Relaxed structures from a DFT study of these cases:
- a 2-atom Fe cluster on β-Si3N4(10-10) with 4.5 NH2 and 4.5 NH per nm²
- a single Fe adatom on β-Si3N4(10-10) with 4.5 NH2 and 4.5 NH per nm²
- a 3-atom Fe cluster on β-Si3N4(10-10) with 4.5 NH2 and 4.5 NH per nm²
- a 4-atom Fe cluster on β-Si3N4(10-10) with 4.5 NH2 and 4.5 NH per nm²
- a 5-atom Fe cluster on β-Si3N4(10-10) with 4.5 NH2 and 4.5 NH per nm²
- a 6-atom Fe cluster on β-Si3N4(10-10) with 4.5 NH2 and 4.5 NH per nm²

They can include metastable forms and reference structures, such as a clean host or a free molecule. Learned potentials proposed many of the starting structures, and made any amorphous part.

A slab (Fe3H30N54Si36, net moment 8 μB), relaxed in rev-vdW-DF2 with the first 48 atoms held:
123
Lattice="11.5584 0 0 -1.5723 11.451 0 0 0 27.6" pbc="T T F"
H 10.956 0.417 2
H 8.768 2.326 2
H 6.58 4.234 2
H 4.391 6.142 2
H 2.203 8.051 2
H 0.014 9.96 2
H 4.838 0.961 3.159
H 2.649 2.87 3.159
H 0.461 4.778 3.159
H 9.831 6.686 3.159
H 7.642 8.595 3.159
H 5.454 10.504 3.159
Si 10.872 0.317 3.477
Si 8.683 2.225 3.477
Si 6.495 4.134 3.477
Si 4.306 6.042 3.477
Si 2.118 7.951 3.477
Si -0.071 9.859 3.477
N 5.232 0.477 3.956
N 9.247 0.663 3.975
N 3.044 2.386 3.956
N 7.058 2.571 3.975
N 0.855 4.294 3.956
N 4.87 4.48 3.975
N 10.225 6.203 3.956
N 2.681 6.388 3.975
N 8.037 8.111 3.956
N 0.493 8.297 3.975
N 5.848 10.02 3.956
N 9.863 10.205 3.975
N 0.355 1.511 4.179
N 9.725 3.42 4.179
N 7.536 5.328 4.179
N 5.348 7.237 4.179
N 3.159 9.145 4.179
N 0.971 11.054 4.179
Si 1.998 1.186 4.629
Si -0.19 3.095 4.629
Si 9.18 5.004 4.629
Si 6.991 6.912 4.629
Si 4.803 8.82 4.629
Si 2.614 10.729 4.629
Si 6.138 1.516 4.997
Si 3.95 3.425 4.997
Si 1.761 5.333 4.997
Si -0.427 7.242 4.997
Si 8.943 9.15 4.997
Si 6.754 11.059 4.997
N 7.26 0.594 5.936
N 5.061 2.506 5.941
N 7.868 10.135 5.948
N 2.871 4.412 5.958
N 0.693 6.33 5.962
N 10.06 8.233 5.956
N 2.111 1.293 6.376
N -0.104 3.172 6.37
N 9.274 5.08 6.364
N 7.102 6.988 6.372
N 4.93 8.929 6.376
N 2.763 10.871 6.385
Si 3.259 0.399 7.344
Si 1.033 2.278 7.333
Si 10.374 4.155 7.344
Si 8.211 6.049 7.349
Si 6.048 7.992 7.328
Si 3.881 9.944 7.343
Si 7.444 0.791 7.653
Si 5.243 2.7 7.661
Si 3.003 4.571 7.686
Si 0.814 6.467 7.696
Si 10.188 8.356 7.685
Si 8.012 10.278 7.671
N 6.888 2.367 8.039
N 9.071 0.409 8.129
N 4.644 4.261 8.137
N 2.453 6.145 8.192
N 0.266 8.05 8.197
N 9.643 9.939 8.154
N 1.987 3.328 8.325
N -0.232 5.249 8.297
N 9.126 7.162 8.321
N 6.945 9.086 8.338
N 4.204 1.462 8.365
N 5.16 6.981 8.432
N 2.971 8.905 8.411
N 0.773 10.82 8.424
N 4.831 11.006 8.366
N 0.161 1.266 8.463
N 9.514 3.172 8.466
N 7.346 5.068 8.479
Si 10.05 1.616 8.888
Si 5.724 5.388 8.884
Si 3.529 7.321 8.892
Si 1.337 9.236 8.886
Si -0.878 11.125 8.873
H 5.413 10.403 8.965
H 3.591 1.886 9.069
Si 7.866 3.5 9.244
H 9.342 6.792 9.248
H 7.333 8.609 9.153
H 1.635 3.469 9.271
H -0.325 5.153 9.308
Fe 6.016 1.269 9.897
N 3.466 7.09 10.623
N 1.288 8.973 10.61
N -1.154 10.877 10.579
N 9.875 1.442 10.66
N 5.553 5.204 10.652
N 8.7 4.083 10.846
H 10.222 0.513 10.941
Fe 5.97 3.233 10.912
H 9.715 4.246 10.851
H 10.056 9.967 10.872
Fe 7.92 2.054 11.034
H 4.623 5.56 10.951
H 2.532 7.326 10.977
H 0.362 8.973 11.03
H 10.49 2.108 11.146
H 6.246 5.789 11.141
H 4.121 7.706 11.115
H 1.891 9.596 11.154
H -0.503 11.258 11.264
H 8.248 4.745 11.478

A slab (Fe3H30N54Si36, net moment 8 μB), relaxed in PBEsol with the first 48 atoms held:
123
Lattice="11.5584 0 0 -1.5723 11.451 0 0 0 27.6" pbc="T T F"
H 10.956 0.417 2
H 8.768 2.326 2
H 6.58 4.234 2
H 4.391 6.142 2
H 2.203 8.051 2
H 0.014 9.96 2
H 4.838 0.961 3.159
H 2.649 2.87 3.159
H 0.461 4.778 3.159
H 9.831 6.686 3.159
H 7.642 8.595 3.159
H 5.454 10.504 3.159
Si 10.872 0.317 3.477
Si 8.683 2.225 3.477
Si 6.495 4.134 3.477
Si 4.306 6.042 3.477
Si 2.118 7.951 3.477
Si -0.071 9.859 3.477
N 5.232 0.477 3.956
N 9.247 0.663 3.975
N 3.044 2.386 3.956
N 7.058 2.571 3.975
N 0.855 4.294 3.956
N 4.87 4.48 3.975
N 10.225 6.203 3.956
N 2.681 6.388 3.975
N 8.037 8.111 3.956
N 0.493 8.297 3.975
N 5.848 10.02 3.956
N 9.863 10.205 3.975
N 0.355 1.511 4.179
N 9.725 3.42 4.179
N 7.536 5.328 4.179
N 5.348 7.237 4.179
N 3.159 9.145 4.179
N 0.971 11.054 4.179
Si 1.998 1.186 4.629
Si -0.19 3.095 4.629
Si 9.18 5.004 4.629
Si 6.991 6.912 4.629
Si 4.803 8.82 4.629
Si 2.614 10.729 4.629
Si 6.138 1.516 4.997
Si 3.95 3.425 4.997
Si 1.761 5.333 4.997
Si -0.427 7.242 4.997
Si 8.943 9.15 4.997
Si 6.754 11.059 4.997
N 5.064 2.5 5.938
N 2.878 4.413 5.937
N 7.254 0.594 5.955
N 0.693 6.32 5.953
N 10.066 8.235 5.962
N 7.878 10.145 5.964
N 2.138 1.327 6.37
N -0.074 3.222 6.368
N 9.274 5.11 6.366
N 7.084 6.999 6.365
N 4.906 8.906 6.361
N 2.73 10.824 6.356
Si 3.239 0.363 7.311
Si 1.05 2.289 7.32
Si 10.401 4.197 7.323
Si 8.214 6.097 7.335
Si 6.032 7.998 7.329
Si 3.85 9.907 7.318
Si 7.383 0.738 7.685
Si 5.212 2.652 7.656
Si 3.027 4.582 7.653
Si 0.832 6.469 7.68
Si 10.196 8.379 7.698
Si 8.008 10.289 7.701
N 6.835 2.325 8.135
N 4.664 4.238 8.065
N 2.479 6.142 8.14
N 9.011 0.415 8.191
N 0.278 8.025 8.179
N 9.648 9.956 8.203
N 0.116 1.255 8.339
N 4.138 1.457 8.316
N -0.182 5.219 8.33
N 9.171 7.14 8.314
N 6.964 9.066 8.302
N 0.756 10.768 8.337
N 4.742 10.997 8.3
N 9.5 3.187 8.411
N 1.943 3.395 8.37
N 5.152 6.991 8.447
N 2.958 8.895 8.409
N 7.328 5.096 8.465
H 1.205 3.957 8.848
Si 10.07 1.606 8.887
Si 7.863 3.494 8.895
Si 5.664 5.391 8.894
Si 3.5 7.328 8.905
Si 1.315 9.228 8.887
Si -0.839 11.177 8.868
H 4.476 1.043 9.218
H -0.647 5.483 9.201
H 8.85 7.251 9.274
H 6.791 9.029 9.304
H 4.722 10.834 9.306
Fe 2.976 2.381 9.838
N 5.283 5.079 10.533
N 10.086 1.406 10.605
N 7.718 3.116 10.579
N 3.204 7.22 10.605
N 1.08 9.194 10.598
N -0.882 11.13 10.63
H 4.788 4.183 10.74
H 6.757 2.873 10.854
H -0.543 10.2 10.949
H 9.191 1.729 11.001
H 10.857 1.932 11.045
H 3.545 6.323 10.975
H 1.462 8.332 11.01
H 9.719 11.364 10.959
H 3.636 7.971 11.149
H 1.495 10.017 11.069
Fe 2.02 1.054 11.267
H 8.1 3.778 11.256
H 5.83 5.413 11.322
Fe 3.866 2.009 11.809

A slab (Fe3H30N54Si36, net moment 10 μB), relaxed in rev-vdW-DF2 with the first 48 atoms held:
123
Lattice="11.5584 0 0 -1.5723 11.451 0 0 0 27.6" pbc="T T F"
H 10.956 0.417 2
H 8.768 2.326 2
H 6.58 4.234 2
H 4.391 6.142 2
H 2.203 8.051 2
H 0.014 9.96 2
H 4.838 0.961 3.159
H 2.649 2.87 3.159
H 0.461 4.778 3.159
H 9.831 6.686 3.159
H 7.642 8.595 3.159
H 5.454 10.504 3.159
Si 10.872 0.317 3.477
Si 8.683 2.225 3.477
Si 6.495 4.134 3.477
Si 4.306 6.042 3.477
Si 2.118 7.951 3.477
Si -0.071 9.859 3.477
N 5.232 0.477 3.956
N 9.247 0.663 3.975
N 3.044 2.386 3.956
N 7.058 2.571 3.975
N 0.855 4.294 3.956
N 4.87 4.48 3.975
N 10.225 6.203 3.956
N 2.681 6.388 3.975
N 8.037 8.111 3.956
N 0.493 8.297 3.975
N 5.848 10.02 3.956
N 9.863 10.205 3.975
N 0.355 1.511 4.179
N 9.725 3.42 4.179
N 7.536 5.328 4.179
N 5.348 7.237 4.179
N 3.159 9.145 4.179
N 0.971 11.054 4.179
Si 1.998 1.186 4.629
Si -0.19 3.095 4.629
Si 9.18 5.004 4.629
Si 6.991 6.912 4.629
Si 4.803 8.82 4.629
Si 2.614 10.729 4.629
Si 6.138 1.516 4.997
Si 3.95 3.425 4.997
Si 1.761 5.333 4.997
Si -0.427 7.242 4.997
Si 8.943 9.15 4.997
Si 6.754 11.059 4.997
N 5.063 2.505 5.942
N 2.885 4.418 5.944
N 7.25 0.591 5.957
N 0.692 6.317 5.958
N 10.064 8.233 5.964
N 7.876 10.143 5.966
N 2.129 1.32 6.377
N -0.082 3.211 6.374
N 9.271 5.105 6.369
N 7.084 7 6.368
N 4.9 8.905 6.365
N 2.719 10.822 6.362
Si 3.227 0.358 7.321
Si 1.044 2.285 7.332
Si 10.395 4.19 7.333
Si 8.211 6.093 7.34
Si 6.029 7.997 7.335
Si 3.843 9.902 7.328
Si 7.381 0.733 7.691
Si 5.209 2.653 7.66
Si 3.027 4.585 7.663
Si 0.83 6.467 7.691
Si 10.194 8.377 7.703
Si 8.005 10.288 7.707
N 6.829 2.32 8.138
N 4.656 4.226 8.122
N 9.015 0.418 8.189
N 2.479 6.142 8.161
N 0.278 8.029 8.176
N 9.648 9.958 8.205
N 4.124 1.459 8.334
N -0.193 5.222 8.335
N 9.162 7.143 8.322
N 6.958 9.068 8.313
N 4.739 10.994 8.312
N 0.128 1.262 8.389
N 9.498 3.184 8.43
N 1.96 3.381 8.371
N 5.149 6.986 8.449
N 2.951 8.894 8.42
N 0.759 10.781 8.384
N 7.327 5.087 8.465
Si 10.066 1.603 8.91
Si 7.856 3.487 8.913
H 1.242 3.907 8.902
Si 5.673 5.398 8.917
Si 3.503 7.333 8.928
Si 1.311 9.224 8.906
Si -0.849 11.165 8.903
H 4.579 0.961 9.12
H -0.642 5.462 9.22
H 8.817 7.274 9.272
H 6.721 9.096 9.304
H 4.682 10.876 9.329
Fe 3.029 2.433 10.022
N 10.05 1.364 10.626
N 7.68 3.11 10.584
N 5.346 5.162 10.588
N 3.244 7.249 10.635
N 1.064 9.141 10.615
N -0.888 11.099 10.67
H 6.799 2.673 10.876
H 5.002 4.242 10.896
H 9.132 1.589 11.024
H 3.634 6.395 11.044
H 1.379 8.248 11.008
H -0.553 10.174 10.985
H 9.712 11.308 10.998
H 10.755 1.935 11.113
H 1.534 9.907 11.123
H 3.599 8.055 11.156
H 8.024 3.74 11.307
H 5.94 5.588 11.299
Fe 1.935 1.151 11.424
Fe 4.184 1.226 11.646

A slab (Fe4H30N54Si36, net moment 12 μB), relaxed in r2SCAN+rVV10 with the first 48 atoms held:
124
Lattice="11.5584 0 0 -1.5723 11.451 0 0 0 27.6" pbc="T T F"
H 10.956 0.417 2
H 8.768 2.326 2
H 6.58 4.234 2
H 4.391 6.142 2
H 2.203 8.051 2
H 0.014 9.96 2
H 4.838 0.961 3.159
H 2.649 2.87 3.159
H 0.461 4.778 3.159
H 9.831 6.686 3.159
H 7.642 8.595 3.159
H 5.454 10.504 3.159
Si 10.872 0.317 3.477
Si 8.683 2.225 3.477
Si 6.495 4.134 3.477
Si 4.306 6.042 3.477
Si 2.118 7.951 3.477
Si -0.071 9.859 3.477
N 5.232 0.477 3.956
N 9.247 0.663 3.975
N 3.044 2.386 3.956
N 7.058 2.571 3.975
N 0.855 4.294 3.956
N 4.87 4.48 3.975
N 10.225 6.203 3.956
N 2.681 6.388 3.975
N 8.037 8.111 3.956
N 0.493 8.297 3.975
N 5.848 10.02 3.956
N 9.863 10.205 3.975
N 0.355 1.511 4.179
N 9.725 3.42 4.179
N 7.536 5.328 4.179
N 5.348 7.237 4.179
N 3.159 9.145 4.179
N 0.971 11.054 4.179
Si 1.998 1.186 4.629
Si -0.19 3.095 4.629
Si 9.18 5.004 4.629
Si 6.991 6.912 4.629
Si 4.803 8.82 4.629
Si 2.614 10.729 4.629
Si 6.138 1.516 4.997
Si 3.95 3.425 4.997
Si 1.761 5.333 4.997
Si -0.427 7.242 4.997
Si 8.943 9.15 4.997
Si 6.754 11.059 4.997
N 7.256 0.6 5.941
N 5.067 2.5 5.95
N 10.053 8.226 5.946
N 7.868 10.139 5.929
N 2.877 4.415 5.952
N 0.691 6.325 5.955
N 2.097 1.277 6.356
N -0.081 3.181 6.352
N 9.289 5.091 6.354
N 7.112 7.014 6.356
N 4.938 8.948 6.367
N 2.716 10.828 6.356
Si 3.216 0.361 7.31
Si 1.03 2.26 7.313
Si 10.408 4.164 7.305
Si 8.222 6.075 7.305
Si 6.034 7.989 7.3
Si 3.837 9.911 7.303
Si 8.012 10.28 7.64
Si 7.384 0.76 7.662
Si 5.202 2.63 7.678
Si 2.996 4.54 7.682
Si 0.81 6.455 7.689
Si 10.183 8.359 7.671
N 9.011 0.384 8.103
N 9.628 9.941 8.111
N 6.843 2.317 8.173
N 4.631 4.191 8.154
N 2.451 6.121 8.182
N 0.249 8.034 8.168
N 4.176 1.397 8.283
N 1.954 3.327 8.282
N -0.25 5.25 8.281
N 5.129 6.945 8.336
N 9.108 7.17 8.297
N 2.924 8.874 8.337
N 6.968 9.055 8.321
N 4.783 10.964 8.312
N 0.138 1.242 8.401
N 9.517 3.123 8.355
N 7.306 5.054 8.354
N 0.745 10.795 8.386
Si 5.677 5.383 8.827
Si 3.518 7.332 8.835
Si 10.049 1.557 8.855
Si 7.911 3.518 8.895
H 7.53 8.472 8.946
Si 1.308 9.221 8.862
Si -0.891 11.107 8.86
H 4.234 11.307 9.106
H 9.298 6.841 9.234
H 4.003 1.373 9.279
H 1.863 3.227 9.282
H -0.257 5.069 9.275
Fe 5.956 10.022 9.945
N 9.764 1.323 10.515
N 5.418 5.27 10.527
N -1.024 10.755 10.534
N 7.949 3.591 10.591
N 3.467 7.288 10.598
N 1.309 8.997 10.569
H 9.242 0.493 10.819
H 5.302 4.358 10.945
H 3.785 6.374 10.923
H 2.516 7.511 10.914
H 9.594 10.571 10.87
H 0.403 9.21 10.975
H 2.019 9.556 11.046
H 8.288 2.787 11.097
H 7.312 4.169 11.106
H 5.904 5.914 11.144
H 10.371 1.681 11.235
H -0.533 11.34 11.199
Fe 4.705 8.717 11.355
Fe 5.016 10.94 11.888
Fe 6.8 9.436 12.035

A slab (Fe4H30N54Si36, net moment 12 μB), relaxed in r2SCAN+rVV10 with the first 48 atoms held:
124
Lattice="11.5584 0 0 -1.5723 11.451 0 0 0 27.6" pbc="T T F"
H 10.956 0.417 2
H 8.768 2.326 2
H 6.58 4.234 2
H 4.391 6.142 2
H 2.203 8.051 2
H 0.014 9.96 2
H 4.838 0.961 3.159
H 2.649 2.87 3.159
H 0.461 4.778 3.159
H 9.831 6.686 3.159
H 7.642 8.595 3.159
H 5.454 10.504 3.159
Si 10.872 0.317 3.477
Si 8.683 2.225 3.477
Si 6.495 4.134 3.477
Si 4.306 6.042 3.477
Si 2.118 7.951 3.477
Si -0.071 9.859 3.477
N 5.232 0.477 3.956
N 9.247 0.663 3.975
N 3.044 2.386 3.956
N 7.058 2.571 3.975
N 0.855 4.294 3.956
N 4.87 4.48 3.975
N 10.225 6.203 3.956
N 2.681 6.388 3.975
N 8.037 8.111 3.956
N 0.493 8.297 3.975
N 5.848 10.02 3.956
N 9.863 10.205 3.975
N 0.355 1.511 4.179
N 9.725 3.42 4.179
N 7.536 5.328 4.179
N 5.348 7.237 4.179
N 3.159 9.145 4.179
N 0.971 11.054 4.179
Si 1.998 1.186 4.629
Si -0.19 3.095 4.629
Si 9.18 5.004 4.629
Si 6.991 6.912 4.629
Si 4.803 8.82 4.629
Si 2.614 10.729 4.629
Si 6.138 1.516 4.997
Si 3.95 3.425 4.997
Si 1.761 5.333 4.997
Si -0.427 7.242 4.997
Si 8.943 9.15 4.997
Si 6.754 11.059 4.997
N 5.06 2.498 5.941
N 2.875 4.411 5.947
N 0.696 6.328 5.941
N 10.057 8.233 5.945
N 7.26 0.598 5.952
N 7.875 10.153 5.954
N 2.107 1.277 6.361
N -0.09 3.175 6.355
N 9.281 5.092 6.35
N 7.113 7.006 6.356
N 4.925 8.919 6.358
N 2.728 10.831 6.361
Si 3.245 0.378 7.317
Si 1.061 2.289 7.311
Si 10.422 4.198 7.295
Si 8.234 6.092 7.316
Si 6.058 8.008 7.309
Si 3.866 9.921 7.308
Si 7.393 0.749 7.68
Si 5.196 2.655 7.662
Si 3.005 4.559 7.674
Si 0.832 6.459 7.664
Si 10.179 8.358 7.667
Si 8.004 10.292 7.682
N 6.838 2.333 8.108
N 4.648 4.236 8.126
N 0.269 8.043 8.131
N 9.645 9.944 8.148
N 9.041 0.429 8.197
N 2.475 6.148 8.151
N 4.16 1.447 8.282
N 1.965 3.354 8.291
N -0.217 5.263 8.253
N 9.143 7.161 8.294
N 6.967 9.082 8.29
N 4.787 10.983 8.28
N 0.172 1.251 8.396
N 9.525 3.185 8.384
N 7.344 5.073 8.406
N 5.173 6.98 8.39
N 2.959 8.885 8.372
N 0.777 10.801 8.421
Si 10.109 1.633 8.848
Si 1.331 9.214 8.818
Si -0.874 11.122 8.845
Si 7.883 3.487 8.85
Si 5.707 5.39 8.851
Si 3.544 7.317 8.852
H 9.345 6.85 9.243
H 7.16 8.746 9.223
H 3.94 1.474 9.267
H 1.637 3.464 9.25
H -0.258 5.156 9.273
H 4.815 10.781 9.269
N 7.772 3.129 10.537
N 5.606 5.075 10.541
N 10.151 1.737 10.621
N 3.499 7.266 10.577
N 1.199 8.912 10.579
N -1.099 10.934 10.553
H 6.811 3.18 10.857
H 10.1 10.069 10.932
H 10.662 0.943 11.007
H 9.194 1.769 10.984
H 4.695 4.987 10.966
H 2.798 6.677 11.033
Fe 0.251 7.08 10.985
H 4.389 7.179 11.042
H 2.133 8.777 10.978
Fe 10.827 3.643 11.119
H 8.317 3.772 11.121
H 0.724 9.67 11.059
H 1.017 0.001 11.228
H 6.263 5.512 11.173
Fe 0.965 4.996 11.718
Fe 10.203 5.757 11.882

A slab (Fe4H30N54Si36, net moment 12 μB), relaxed in r2SCAN+rVV10 with the first 48 atoms held:
124
Lattice="11.5584 0 0 -1.5723 11.451 0 0 0 27.6" pbc="T T F"
H 10.956 0.417 2
H 8.768 2.326 2
H 6.58 4.234 2
H 4.391 6.142 2
H 2.203 8.051 2
H 0.014 9.96 2
H 4.838 0.961 3.159
H 2.649 2.87 3.159
H 0.461 4.778 3.159
H 9.831 6.686 3.159
H 7.642 8.595 3.159
H 5.454 10.504 3.159
Si 10.872 0.317 3.477
Si 8.683 2.225 3.477
Si 6.495 4.134 3.477
Si 4.306 6.042 3.477
Si 2.118 7.951 3.477
Si -0.071 9.859 3.477
N 5.232 0.477 3.956
N 9.247 0.663 3.975
N 3.044 2.386 3.956
N 7.058 2.571 3.975
N 0.855 4.294 3.956
N 4.87 4.48 3.975
N 10.225 6.203 3.956
N 2.681 6.388 3.975
N 8.037 8.111 3.956
N 0.493 8.297 3.975
N 5.848 10.02 3.956
N 9.863 10.205 3.975
N 0.355 1.511 4.179
N 9.725 3.42 4.179
N 7.536 5.328 4.179
N 5.348 7.237 4.179
N 3.159 9.145 4.179
N 0.971 11.054 4.179
Si 1.998 1.186 4.629
Si -0.19 3.095 4.629
Si 9.18 5.004 4.629
Si 6.991 6.912 4.629
Si 4.803 8.82 4.629
Si 2.614 10.729 4.629
Si 6.138 1.516 4.997
Si 3.95 3.425 4.997
Si 1.761 5.333 4.997
Si -0.427 7.242 4.997
Si 8.943 9.15 4.997
Si 6.754 11.059 4.997
N 7.254 0.592 5.933
N 5.061 2.499 5.949
N 10.054 8.23 5.947
N 7.871 10.141 5.933
N 2.881 4.418 5.955
N 0.691 6.327 5.953
N 2.094 1.272 6.356
N -0.089 3.177 6.357
N 9.293 5.087 6.358
N 7.114 7.008 6.361
N 4.94 8.945 6.366
N 2.715 10.825 6.354
Si 3.216 0.358 7.309
Si 1.031 2.261 7.315
Si 10.408 4.165 7.318
Si 8.228 6.073 7.313
Si 6.038 7.991 7.305
Si 3.833 9.902 7.3
Si 7.382 0.744 7.647
Si 8.019 10.287 7.645
Si 5.19 2.634 7.675
Si 3.008 4.545 7.688
Si 0.813 6.457 7.684
Si 10.183 8.369 7.672
N 9.013 0.394 8.102
N 6.833 2.299 8.123
N 9.634 9.952 8.129
N 4.647 4.201 8.174
N 2.452 6.123 8.181
N 0.248 8.034 8.158
N 4.166 1.403 8.284
N 1.957 3.333 8.284
N -0.246 5.254 8.29
N 5.132 6.949 8.339
N 9.109 7.178 8.299
N 2.924 8.87 8.339
N 6.969 9.064 8.328
N 4.778 10.959 8.303
N 0.137 1.248 8.404
N 9.518 3.148 8.412
N 7.336 5.047 8.385
N 0.754 10.789 8.385
Si 3.521 7.33 8.839
Si 10.051 1.558 8.874
Si 7.867 3.471 8.868
Si 5.698 5.398 8.868
Si 1.308 9.212 8.861
Si -0.874 11.118 8.877
H 7.529 8.482 8.956
H 4.238 11.306 9.102
H -0.105 4.969 9.248
H 9.34 6.832 9.221
H 4.03 1.352 9.286
H 1.987 3.132 9.273
Fe 5.923 10.041 9.946
N 9.85 1.227 10.528
N 7.545 3.288 10.543
N 5.494 5.378 10.577
N 3.475 7.268 10.601
N 1.293 8.964 10.563
N -0.931 10.818 10.567
H 9.067 0.638 10.832
H 7.432 2.33 10.865
H 3.828 6.36 10.922
H 2.52 7.459 10.92
H 5.86 4.524 10.987
H 5.933 6.173 11.043
H 0.381 9.146 10.971
H 9.712 10.994 10.97
H 1.991 9.521 11.06
H -0.234 11.301 11.121
H 8.106 3.803 11.209
H 10.191 1.823 11.265
Fe 4.688 8.722 11.352
Fe 4.919 10.978 11.852
Fe 6.721 9.512 12.073

A slab (Fe4H30N54Si36, net moment 12 μB), relaxed in r2SCAN+rVV10 with the first 48 atoms held:
124
Lattice="11.5584 0 0 -1.5723 11.451 0 0 0 27.6" pbc="T T F"
H 10.956 0.417 2
H 8.768 2.326 2
H 6.58 4.234 2
H 4.391 6.142 2
H 2.203 8.051 2
H 0.014 9.96 2
H 4.838 0.961 3.159
H 2.649 2.87 3.159
H 0.461 4.778 3.159
H 9.831 6.686 3.159
H 7.642 8.595 3.159
H 5.454 10.504 3.159
Si 10.872 0.317 3.477
Si 8.683 2.225 3.477
Si 6.495 4.134 3.477
Si 4.306 6.042 3.477
Si 2.118 7.951 3.477
Si -0.071 9.859 3.477
N 5.232 0.477 3.956
N 9.247 0.663 3.975
N 3.044 2.386 3.956
N 7.058 2.571 3.975
N 0.855 4.294 3.956
N 4.87 4.48 3.975
N 10.225 6.203 3.956
N 2.681 6.388 3.975
N 8.037 8.111 3.956
N 0.493 8.297 3.975
N 5.848 10.02 3.956
N 9.863 10.205 3.975
N 0.355 1.511 4.179
N 9.725 3.42 4.179
N 7.536 5.328 4.179
N 5.348 7.237 4.179
N 3.159 9.145 4.179
N 0.971 11.054 4.179
Si 1.998 1.186 4.629
Si -0.19 3.095 4.629
Si 9.18 5.004 4.629
Si 6.991 6.912 4.629
Si 4.803 8.82 4.629
Si 2.614 10.729 4.629
Si 6.138 1.516 4.997
Si 3.95 3.425 4.997
Si 1.761 5.333 4.997
Si -0.427 7.242 4.997
Si 8.943 9.15 4.997
Si 6.754 11.059 4.997
N 7.254 0.579 5.921
N 5.045 2.497 5.918
N 2.876 4.415 5.95
N 10.06 8.234 5.946
N 7.87 10.139 5.941
N 0.694 6.33 5.953
N 2.109 1.292 6.364
N -0.097 3.181 6.359
N 9.277 5.083 6.355
N 7.103 6.98 6.368
N 4.932 8.929 6.371
N 2.761 10.867 6.375
Si 3.241 0.384 7.317
Si 1.032 2.277 7.312
Si 10.38 4.164 7.324
Si 8.21 6.035 7.341
Si 6.049 7.986 7.312
Si 3.869 9.931 7.324
Si 7.436 0.776 7.626
Si 5.22 2.687 7.621
Si 3.004 4.566 7.672
Si 0.814 6.462 7.68
Si 10.182 8.352 7.669
Si 8.009 10.281 7.657
N 6.866 2.357 7.92
N 9.06 0.412 8.122
N 4.649 4.245 8.126
N 9.632 9.931 8.141
N 2.452 6.137 8.17
N 0.258 8.041 8.175
N 4.188 1.452 8.322
N 1.988 3.325 8.293
N -0.228 5.248 8.275
N 9.122 7.158 8.295
N 6.938 9.09 8.307
N 4.816 11.004 8.348
N 0.151 1.255 8.406
N 9.511 3.184 8.435
N 5.16 6.968 8.4
N 2.961 8.889 8.369
N 0.757 10.802 8.372
N 7.361 5.039 8.473
Si -0.886 11.123 8.835
Si 10.057 1.628 8.857
Si 5.735 5.384 8.853
Si 3.527 7.312 8.858
Si 1.33 9.228 8.852
H 5.404 10.399 8.924
H 3.584 1.867 9.028
Si 7.801 3.353 9.107
H 7.299 8.642 9.14
H 9.336 6.81 9.219
H 1.689 3.42 9.254
H -0.305 5.13 9.275
Fe 5.811 1.062 9.866
N -1.138 10.921 10.536
N 9.898 1.555 10.61
N 5.579 5.183 10.609
N 3.486 7.094 10.577
N 1.304 8.997 10.564
Fe 6.009 3.199 10.864
H 4.682 5.559 10.937
H 2.566 7.324 10.946
H 10.06 10.036 10.859
H 10.34 0.735 11.02
Fe 7.843 1.873 10.974
H 10.337 2.371 11.031
H 0.395 9.012 11
H 6.317 5.682 11.1
H 4.139 7.709 11.055
H 1.914 9.63 11.075
H -0.466 11.296 11.191
Fe 5.818 1.141 12.164
H 6.355 11.091 12.487
N 7.672 0.617 12.601
H 8.085 0.934 13.476
